Calculated properties

With HISS, we obtain for a Si dangling bond (backed by three Si, a centre of the Pb family) with added OH near the interface of SiO2/Si(001) (model 3) (depth in Si = 0.9 Å, relative to interface 1) (remark: one site in one model; the site was built around H, so may be tight; a lower structure may be missing; the passivant also bonds to other atoms; its rebonding leaves an atom further out short of a bond; its depth differs with its charge; not checked against measurements) an OH binding energy (positive = bound) vs. the free radical, charge state +1 before and after of 3.96 eV.